Computed values

Mn2Co3Al (P-3m1, #164), (0001) face
functional: r2SCAN
surface formation energy: 2.73 J/m²

TiNb3O6 (R-3, #148), neutral O vacancy, oxygen-rich environment
functional: r2SCAN
energy of formation: 5.87 eV